Formula	Symmetry	Case	Method	Remark	Result
Ni3CuAl6	P3m1	+2.25% shear strain between [1-100] and [0001]	SOGGA	-	average DOS within approximately ±0.2 eV of the Fermi level 0.235 states/eV per atom; E(ε) − E(0) 2.013 meV atom⁻¹; shearing stress 2.092 GPa
C18H12F4	P-1	-2% uniaxial strain along [010]	r2SCAN+D3(BJ)	doubtful	directional harmonic mean hole mass ⟨1/m_h*⟩⁻¹ 0.660 m₀
vanadium zirconium carbide VZr5C6	C2/m, No. 12	-	PET-MAD-S 1.6 (machine-learned potential)	-	E_form -0.9 eV/atom
intermetallic Cu2In3Au2	C2/m, No. 12	-	DFT (PBEsol)	-	minimum optical phonon frequency ω_min at the Γ point (imaginary modes negative) 49.41 1/cm
Sn2S3Se	C2/m, No. 12	-	HSE06+D3	-	calculated density 4.650 g cm⁻³; mean nearest-neighbour (NN) spacing 2.580 Å; lattice parameter a 12.78 Å; length of lattice vector b 7.378 Å; c 6.601 Å; lattice parameter β (conventional cell) 108.7 deg
YGaCl6	R-3	on the lattice of BiGaCl6	DFT (PBEsol)	-	effective mass of electrons 0.95 m₀
InSeO3H	P-1	-	r2SCAN meta-GGA	-	effective mass of electrons 0.63 m₀
Mo4AlSn	I422	-	MACE-MPA-0 (machine-learned potential)	-	cell volume per atom 16 Å³/atom
Cd2Zn3S2Te3	R3m, No. 160	-2% biaxial strain in the (0001) plane	Stillinger-Weber (force field)	-	cell volume per atom 26 Å³/atom
intermetallic YMnRh2	Pmmm, No. 47	-	r2SCAN meta-GGA	-	average DOS within approximately ±0.4 eV of the Fermi level 0.430 states/eV per atom; maximum local spin moment 4.093 μB
SnGe2Pb2	Imm2, No. 44	-	SevenNet-0 (machine-learned potential)	doubtful: it relaxed to a cell whose proportions differ from the given one's by over 8%	E_form 0.2 eV/atom
intermetallic CrPt6Cu	I4/mmm, No. 139	-	DFT-LDA	-	theoretical energy gap 0.0 eV